Simulation summary

O vacancy near the amorphous La₂O₃/amorphous SiO₂ interface, 1.2 Å into the amorphous SiO2 from interface 1, total charge 0, reaction: Si-Si + H2O → Si-OH + H-Si by HSE06 + transition-state theory with a kT/h prefactor (remark: one path at one site in one model; a route with other bond changes is lower; not checked against measurements) → log10 of the ZPE-corrected reverse rate constant in s⁻¹ at 125 °C -25.8, log10 of the ZPE-corrected reverse rate constant in s⁻¹ at 400 °C -9.7
Ge3≡Ge• dangling bond near the GeO₂/Ge(001) interface, 1.5 Å into the Ge from interface 2, total charge 0, reaction: Ge-H + HF → Ge-F + H2 by r²SCAN + transition-state theory with a kT/h prefactor (remark: one path at one site in one model; not checked against measurements) → log10 of the ZPE-corrected reverse rate constant in s⁻¹ at 125 °C -7.6, log10 of the ZPE-corrected reverse rate constant in s⁻¹ at 400 °C 1.0
an O vacancy near the interface of HfSiO4 on Si(001), 0.4 Å into the amorphous HfSiO4 from interface 1, the upper (001) face of Si against HfSiO4, total charge +2, reaction: H in the O vacancy + H on a nearby anion → the vacancy + H2 by r²SCAN + transition-state theory with a kT/h prefactor (remark: one path at one site in one model; not checked against measurements) → log10 of the ZPE-corrected reverse rate constant in s⁻¹ at 125 °C 4.6, log10 of the ZPE-corrected reverse rate constant in s⁻¹ at 400 °C 8.2
a Si dangling bond (backed by three C) near the interface of SiO2 on 4H-SiC(1-100), 0.2 Å into the 4H-SiC from interface 1, total charge 0, reaction: Si• + HF → Si-F + H by RPBE + transition-state theory with a kT/h prefactor (remark: one path at one site in one model; the released atom ends up bonded, not free; a higher saddle may be missing; the products have a lower arrangement; not checked against measurements) → log10 of the ZPE-corrected reverse rate constant in s⁻¹ at 125 °C 3.6, log10 of the ZPE-corrected reverse rate constant in s⁻¹ at 400 °C 7.6
a Ge dangling bond (backed by three Ge) near the interface of SiO2 on Ge(001), 1.1 Å into the Ge from interface 2, total charge 0, reaction: Ge-H → bare Ge + H in a nearby bond by RPBE + transition-state theory with a kT/h prefactor (remark: one path at one site in one model; the products have a lower arrangement; not checked against measurements) → log10 of the ZPE-corrected reverse rate constant in s⁻¹ at 125 °C 8.0, log10 of the ZPE-corrected reverse rate constant in s⁻¹ at 400 °C 10.3
V_N near the Al₂O₃/Al₀.₂₅Ga₀.₇₅N(0001) interface, 6.1 Å into the Al0.25Ga0.75N from interface 2, the N face, (000-1), of Al0.25Ga0.75N against Al2O3, total charge +1, reaction: the N vacancy + H2 → 2 H on its cations by HSE06 + transition-state theory with a kT/h prefactor (remark: one path at one site in one model; the H2 is bound to the site; more than one step, with one saddle converged; not checked against measurements) → log10 of the ZPE-corrected reverse rate constant in s⁻¹ at 125 °C -11.0, log10 of the ZPE-corrected reverse rate constant in s⁻¹ at 400 °C -1.0